With DFT-r2SCAN, we obtain for half-Heusler YPdSb an incompressibility of 96 GPa.

Calculations on V2MnH6 (vanadium manganese hydride) (space group I4/mmm) with DFT-r2SCAN yield an incompressibility of 109 GPa.

With DFT-r2SCAN, we obtain for CaAuGaO4 (calcium gold gallium oxide) (space group Pnna) a V/N of 13 Å^3/atom.

With r2SCAN+rVV10, we obtain for Ba4Mn2As2Te3 (space group I4/mmm) a maximum magnetic moment on an individual atom of 3.94 μ_B, a magnetization of 0.00 T and an energy advantage of parallel spin alignment over the best alternative arrangement of -444 meV per magnetic atom.

Calculations on Ga3Al2N5 (space group P-6m2) with DFT-r2SCAN yield a heat of formation of -0.8 eV atom⁻¹.

With DFT-r2SCAN, we obtain for BaB2C2 (space group I4/mcm) a magnetization M of 0.0 μB/atom.

With DFT-r2SCAN, we obtain for Ba6Ni3O10 (barium nickel oxide) (space group Immm) an occupied O p-band center of -2.24 eV.

With DFT-r2SCAN, we obtain for Y2Fe3RhGe4 (yttrium iron rhodium germanide) (space group P-4m2) a V/N of 17 Å^3/atom.